First-principles data

Within r2SCAN+rVV10 on rev-vdW-DF2 geometries, an ordered monolayer of the carboxylic acid C12H24O3 (R-COOH → RCOO* + H*, R = 11-hydroxyundecyl, H* on a surface anion) on bare AlN(10-10) surface (4.32 molecules per nm², 2 per cell) (remark: this kind of calculation missed its lab check; such changes were mostly too negative) is found to have a coating-induced vacuum level shift without band bending of -0.46 eV.